Simulation summary

GaN (P63mc), decohesion at a (10-10) layer of aluminum atoms substituting for gallium, wurtzite-type, Al sheet concentration 1.51 nm⁻², i.e. 1 per 4 (1×1) cells of the plane, no net charge, original interplanar gap of 1.84 Å at the cut, each half ending in Ga and N, Al at the surface following cleavage and relaxation by r²SCAN (remark: may be a surface state) → vacuum-referenced binding energy of the highest occupied state of the Al-bearing face 5.79 eV
ion-pair production in the gas phase (e + Cr(CO)4(NH3) → NH3⁺ + Cr(CO)4⁻ + e) by ωB97M-V//ωB97X-D3(BJ) (remark: not checked against measurements) → thermochemical onset at 0 K 9.89 eV
Zn/Hf co-substituted wurtzite GaN with cation-site fractions of 16.7% Zn and 16.7% Hf, film orientation (0001), biaxial strain 0%, one Ga32Zn8Hf8N48 SQS, switching path: uniform, via layered hexagonal by PBEsol (remark: the same calculation in r2SCAN+rVV10 missed its lab check; real films switch at far lower fields) → intrinsic coercive field for forward switching, from the steepest slope of the energy path 29.0 MV/cm, ideal coercive field from the steepest point of the switching energy profile, backward 29.4 MV/cm
beta-Si3N4, hafnium-magnesium pair (Hf(Si)–Mg(Si)), net spin moment: 1 μB for charge +1, 0 μB for charge 0, metastable defect configuration for charge 0 by HISS (remark: from an extrapolated curve; such barriers missed their lab check, and real ones can be far lower) → classical barrier to hole trapping by the defect in charge state 0, from configuration-coordinate curves 0.02 eV, hole capture barrier from Marcus theory (initial charge state 0) 0.03 eV
O/Ru(0001) at θ = 1/4 ML, hcp hollow sites, (2×2), band of the antisymmetric deformation of CH3 bonded to N (the lower in wavenumber of 2 such; one mode per cell) at the reacting site after the step Hf(NMe2)4 → Hf(NMe2)3* + NMe2*, cell area 1.0 nm² by r²SCAN+rVV10 (remark: such values missed their lab check in r2SCAN+rVV10; the product may have lower forms) → vibrational frequency in the harmonic approximation 1357 cm⁻¹, ν̃_harm with H replaced by ²H 978 cm⁻¹
Si2Cl6* → 2 SiCl3* over Cl-covered, Si-terminated NbSi2(10-12) at an Cl density of 7.8 nm⁻², surface cell area 1.53 nm² by optB88-vdW//rev-vdW-DF2 (remark: the same calculation in rev-vdW-DF2 missed its lab check on clean surfaces' barriers; the surface itself rearranges; the layer rearranges into a lower form than its reference; counts from the reactant's rearranged layer; the top may be too high, as its layer is in a higher form than the reactant's; only an estimate, as no saddle converged) → Ea from the adsorbed reactant 4.13 eV
interstitial hydrogen near the Si(001)/SiO2 interface (model 2), interface 1, 0.1 Å deep in Si, 2 bonded Si neighbours when charged +1, 1 when charged -1 by HSE06 (remark: one site in one model; its rebonding leaves an atom further out short of a bond; this method missed its lab check) → isotropic HFCC (29Si) of the atom with the largest spin population, charge state 0 -246.8 MHz
CF2 on Cl-functionalized α-cristobalite SiO2(101) (4.9 Cl per nm²), coverage 0.61 × 10¹⁴ cm⁻², molecular state by r²SCAN+rVV10 (remark: at best metastable, as a reacted form is lower in r2SCAN+rVV10) → E_def(surface) 0.02 eV, ΔE_def of the adsorbate 0.00 eV, interaction term of the adsorption energy, with adsorbate and surface in their deformed geometries -0.27 eV, nonlocal dispersion contribution to the adsorption energy -0.15 eV, change in vibrational zero-point energy (ZPE) due to adsorption 0.03 eV, highest-frequency harmonic mode of the adsorbate 1216 cm⁻¹
an extra Ir atom in amorphous GeO2, charge 0, mean over cells by r²SCAN (remark: a learned potential made the glass) → QTAIM charge of Ir at the transition state of migration 0.35 e, net spin moment at the migration saddle point 1 μ_B, Ir nearest-neighbor distance at the top of the migration barrier 1.93 angstrom, strain energy of the amorphous host at the migration saddle point 3.12 eV
subsurface N_i at the Al-terminated γ-TiAl(110) surface, indices of the four-atom cell, 1.5 N atoms/nm², most stable site up to 2.15 Å deep by rev-vdW-DF2 → greatest distance moved by a host atom 0.12 angstrom, elastic strain energy stored in the host lattice 0.10 eV
HfF4(100), ligand transfer F* + CH3COOH → CH3COO* + HF, which hands CH3COO to a top Hf atom (originally bonded to 6 F), 1.52 nm² surface cell by transition-state theory on ωB97M-V//r²SCAN+rVV10 (remark: r2SCAN+rVV10 missed its lab check on barriers; the products lie above the transition state) → log10 k (k in s⁻¹) at 150 °C, starting from the adsorbed state -0.5, log10 k (k in s⁻¹) at 250 °C, starting from the adsorbed state 2.0, log10 k (k in s⁻¹) at 350 °C, starting from the adsorbed state 3.7
A-type La2O3, cobalt substituting for lanthanum, spin-1 center in the -2 charge state, symmetry close to C1 by DD-PBE0 on HSE06 geometries → N↑ − N↓ summed over all Co atoms 1.99 electrons, N↑ − N↓ summed over all La atoms -0.04 electrons, N↑ − N↓ summed over all O atoms 0.05 electrons
amorphous InGaZnO_x (In/Ga/Zn molar ratio 1/4/1), O atom (bonded to 3 Ga; 2.10 Å from the defect) at an O vacancy holding one H (charge -1; as H on metal; the missing O was bonded to 3 Ga; nearest metals Ga at 1.7 Å, Ga at 1.7 Å, Ga at 1.7 Å, Ga at 3.5 Å and Ga at 3.7 Å) by LAK on r²SCAN geometries (remark: such values missed their lab check; a learned potential made the glass; metals trap two of the electrons, and in HSE06 such forms are almost never as stable as charge +1) → ¹⁷O NMR quadrupolar coupling parameter C_Q 5.89 MHz
gaseous Ru(vtms)(CO)3, name: tricarbonyl(vinyltrimethylsilane)ruthenium by PBE0-D3(BJ)//ωB97X-D3(BJ) (remark: not checked against measurements) → vertical IE 7.69 eV, adiabatic ionization energy 6.99 eV, vertical EA 0.44 eV, adiabatic EA (anion rearranges during geometry optimization) 1.80 eV, anion vertical detachment energy (after anion rearrangement) 2.38 eV
gaseous Te(tBu)Cl, name: (tert-butyl)chlorotellurium by binary-encounter-Bethe (BEB) theory on G0W0 levels//ωB97X-D3(BJ) (remark: not checked against measurements) → total ionisation cross section σ_ion for 10 eV electrons 0.678 Å², total ionisation cross section σ_ion for 12 eV electrons 1.63 Å², total ionisation cross section σ_ion for 15 eV electrons 4.22 Å², total ionisation cross section σ_ion for 20 eV electrons 9.07 Å², total ionisation cross section σ_ion for 30 eV electrons 15.6 Å², total ionisation cross section σ_ion for 50 eV electrons 20.2 Å²
LaCl3(10-10), reaction La(SMe2)* + 3 Cl* → La vacancy + LaCl3(SMe2)(g) at a top La atom (originally bonded to 8 Cl), 1.96 nm² surface cell by RPBE//r²SCAN+rVV10 (remark: not checked against measurements) → energy to desorb the etch product 1.76 eV
combined attack of HF and H3O⁺ on a Hf(OH)F2-OHf(OH)3 cluster representing HfO2 with Hf–O bond rupture in aqueous medium, 3 additional explicit water molecules, 1 M preassociated etchant, incoming ligand binds to the metal first by B3LYP-D4/C-PCM (remark: this method missed its lab check; the metal has fewer neighbors than in many solids, so may react far more easily than its film; the metal may hold too few waters; ωB97M-V's barriers on metals are below measured ones; forms with a further bridge, which can be much lower, were left out) → free energy rise between the two structures that determine the ωB97M-V barrier (25 °C) 63.0 kJ/mol
3C-SiC (F-43m), B on Si's site by r²SCAN → number of unpaired spins in charge state 0 1, number of unpaired spins in charge state -1 0.0
HfO2(-111) (monoclinic, hydroxylated, 2.3 terminal OH nm⁻² + 2.3 bridging OH nm⁻²), surface O atom (bonded to 3 Hf, and to Ti of the adsorbate; 1.1 Å below the adsorbate-free surface's top heavy atom) beside the adsorbed product of the step O-H* + O-Ti(OiPr)3* → (O)2Ti(OiPr)2* + iPrOH (earlier: Ti(OiPr)4 binds at O-H and loses OiPr as iPrOH), coverage 0.76 × 10¹⁴ cm⁻² by r²SCAN on r²SCAN+rVV10 geometries (remark: the product may have lower forms) → ground-state partial charge on O from Bader analysis -1.34 e, net Bader charge of the core-ionized oxygen atom, core-hole charge included -0.82 e
the reaction TaBr5* → TaBr4* + Br* on Si-terminated TaSi2(10-12) precovered with 6.5 I per nm², 1.53 nm² cell by harmonic transition-state theory on r²SCAN+rVV10//rev-vdW-DF2 (remark: the same calculation in rev-vdW-DF2 missed its lab check on clean surfaces' barriers; the surface itself rearranges; an adsorbed state may be short-lived; the layer rearranges into a higher form than its reference, and a lower one may exist; the search may have missed a lower arrangement of the layer; only an estimate, as no saddle converged; may be too fast, as any rise to the separated fragments isn't counted) → decadic logarithm of the forward rate coefficient in s⁻¹ at 200 °C -3.5, decadic logarithm of the forward rate coefficient in s⁻¹ at 300 °C -0.6, decadic logarithm of the forward rate coefficient in s⁻¹ at 400 °C 1.4
gas-phase ion-pair formation e⁻ + Y(allyl)3 → Y(allyl)2⁺ + allyl⁻ + e⁻ by ωB97M-V//ωB97X-D3(BJ) (remark: not checked against measurements) → thermochemical onset at 0 K 7.72 eV
zinc-blende ZnS (F-43m), vacancy of Zn next to interstitial H, charge -1, C3v symmetry, local vibrational mode: the 2nd highest of 3, a bend or wag of H across its bond to S, 2-fold degenerate by HSE06 at r²SCAN's lattice → ω_harm (64-site cell, 1 k-point) 583 cm⁻¹
aqueous [Au(CH2N5)2]⁻, linear, singlet, ligand bound by 2 ring N; ligand, in any protonation state: 5-aminotetrazolate by ωB97M-V/SMD//B3LYP-D4 with no outer waters → ε_HOMO -8.644 eV, lowest virtual orbital energy εL (possibly a diffuse state) 1.173 eV, ΔG_solv (implicit solvent) -253.5 kJ/mol, dipole moment about the center of mass 11.37 D
MgAl2O4 (Fd-3m), spinel, (111)[-1-12] shear, all other stress components relaxed by PBEsol (remark: the same calculation in r2SCAN missed its lab check; in r2SCAN an instability sets in before the peak) → ideal shear strength τ_max (first peak of true stress vs. strain) 19.4 GPa
adsorbate-free InSb(110), reaction PH3(g) → PH2* + H* (dissociative adsorption; PH2 goes to the In atom and H to the Sb atom) at two bonded surface atoms (bare In and bare Sb), 1.80 nm² surface cell by RPBE//r²SCAN+rVV10 (remark: not checked against measurements) → binding energy before reaction (negative if bound) -0.13 eV, reaction energy from separated reactants to product 0.24 eV
AlH(CH3) adsorbed on Al/Rh-terminated RhAl(110) precovered with 15.8 Rh per nm², 1.01 nm² cell by rev-vdW-DF2 (remark: this method missed its lab check on clean surfaces; a bond is so stretched that an adsorbate may be little more than its pieces; a pose with a barely broken bond is lower; an adsorbed state may be short-lived) → formation energy relative to Al(s) and CH4(g) -1.90 eV, adsorption energy relative to that on the clean surface (positive = destabilized) -0.54 eV
HfZrO4 (Pc), carbon-strontium pair (C(O)–Sr(Hf)), polar orthorhombic phase, Hf and Zr in alternate (001) planes, charge -1, spin 1/2, on the O site with 2 Hf and 1 Zr at a mean 2.11 Å, about C1 symmetry, nucleus: O with 2 Zr at 2.05 to 2.18 Å and 1 Hf at 2.12 Å, 2.83 Å from the atom with the most spin by DD-PBE0 on HSE06 geometries → isotropic ¹⁷O hyperfine constant A_iso -12.6 MHz, anisotropic ¹⁷O hyperfine coupling constant b (A∥ = a + 2b) -3.68 MHz, ¹⁷O quadrupole coupling constant 1.98 MHz, spin-up minus spin-down electron count in the atom's Voronoi cell 0.026 electrons
amorphous HfO2 on amorphous Al2O3, Hf atom (bonded to 5 O at 2.03 to 2.76 Å; 1.8 Å from the defect's centre; 0.5 Å into the amorphous HfO2 from the interface) at an O vacancy (charge -2; 0.5 Å into the amorphous HfO2 from the interface) in a stack by PBEsol ΔSCF on HSE06 geometries (remark: atoms' shifts narrowly missed their lab check; one small model of the interface; includes a wider rearrangement of the stack; the frozen core made Hf's shifts 21% too large in test molecules) → Hf 4f chemical shift from the average binding energy in the bulk-like region of the amorphous HfO2 in the absence of the defect -0.82 eV, initial-state component of the Hf 4f binding-energy shift, referenced to the average peak position inside the pristine a-HfO2 -0.30 eV, core-hole relaxation contribution to the Hf 4f chemical shift vs. the defect-free a-HfO2 interior average -0.52 eV
amorphous InGaZnO_x (In/Ga/Zn molar ratio 2/1/1), O atom (bonded to 3 In; 3.77 Å from the defect) at an O vacancy (charge +2; the missing O was bonded to 3 In and 1 Ga; nearest metals In at 2.2 Å, In at 2.3 Å, Ga at 2.4 Å, In at 2.5 Å and In at 3.3 Å) by r²SCAN (remark: not checked against measurements; a learned potential made the glass; without the cell's charged background, about 0.2 eV higher per unit of positive charge; with the core hole its sign may differ) → O 1s XPS binding energy shift (initial-state approximation) referenced to the mean of all O sites in the defect-free film 0.07 eV, initial-state O 1s core-level binding energy shift relative to the same atom in the defect-free structure -0.01 eV
fluorinated (0001)-oriented alpha-phase Al2O3, fluorine areal density 10.2×10¹⁴ cm⁻², ligand transfer F* + SiBr4 → Br* + SiFBr3, which hands Br to a top Al atom (originally bonded to 2 O and 2 F), 1.37 nm² surface cell by RPBE//r²SCAN+rVV10 (remark: not checked against measurements; the starting site has a lower form) → initial-state adsorption energy E_ads (negative values indicate binding) 0.59 eV, energy of the separated products relative to the separated reactants -0.19 eV, reaction energy with products still adsorbed, relative to the separated reactants 0.19 eV, desorption energy of the volatile product -0.38 eV
AlN(10-10) slab with a single H adsorbed on every top-layer N and a single NH2 on every top-layer Al, band of the symmetric Si-C stretch of CH3 bonded to Si (the higher in wavenumber of 2 such; one mode per cell) at the reacting site after the step N-H* + SiMe3(NMe2) → N-SiMe3* + HNMe2, cell area 0.9 nm² by r²SCAN+rVV10 (remark: the product may have lower forms) → mean length of the bonds involved in the stretch 1.879 angstrom, Cartesian spring constant between the bonded atoms along the internuclear axis 14.0 eV/Å²
phosphorus at the coincidence-lattice interface of copper (111) with the titanium-terminated (111) face of TiN, on the most open Cu position, 1 solute per 0.66 nm², 4:3 surface-cell ratio, 30° in-plane rotation, TiN under -2.4% and -2.4% strain by r²SCAN (remark: not checked against measurements; an idealized interface, with no sites tried inside the TiN) → E_seg vs. substitutional solute in bulk Cu (E_seg < 0: segregation favored) -0.70 eV